Simulation summary

| formula | symmetry | case | method | remark | CBM effective mass [m0] | experimental value |
|---|---|---|---|---|---|---|
| triclinic ordered Si0.5Ge0.5O2 | P1 | - | SCAN | - | 0.58 | - |
| monoclinic AlBrPRb | Cc | +1.5% biaxial strain in the (100) plane | GGA-PBEsol | - | 0.29 | - |
| trigonal AgBr2Na | P3m1 | - | r²SCAN | - | 0.32 | - |
| rock-salt AgCl | Fm-3m | - | PBEsol+D3 | - | 0.25 | electron mass 0.41 m_e (polaron) |
| marcasite FeS2 | Pnnm | +3% biaxial strain in the (001) plane | r²SCAN | - | 1.58 | - |
| α-OPb | P4/nmm | - | r2SCAN+rVV10 | - | 0.32 | - |
| 3C-CSi | F-43m | +1.5% biaxial strain in the (001) plane | r²SCAN | - | 0.30 | unstrained CSi (zincblende, F-43m): electron mass 0.31 m_e |
| monoclinic NbO5Ta | Pm | -3% uniaxial strain along [001] | vdW-DF-cx | doubtful | 0.79 | - |
| rhombohedral NaS3Ta | R3c | - | GGA-PBEsol | - | 0.53 | - |
| AgTaO3 | Pm-3m | - | AM05 | - | 0.34 | - |
| ScPb2NbO6 | Amm2 | -1% biaxial strain in the (001) plane | WC | doubtful | 0.98 | - |
| orthorhombic ordered Zr0.75Hf0.25O2 | Pmm2 | +3% uniaxial strain along [001] | RPBE | - | 0.91 | - |
| AsBiSe2Te | R3m | - | optB88-vdW | - | 0.34 | - |
| tetragonal Al2LaLuO6 | P4/mmm | - | GGA-PBE | - | 0.54 | - |
| rhombohedral O6SiSnZn2 | R3 | +3% biaxial strain in the (0001) plane, other dimensions held | GGA-PBE | - | 0.22 | - |
| Al2Ga3P5 | I-4m2 | - | GGA-PBEsol | - | 0.31 | - |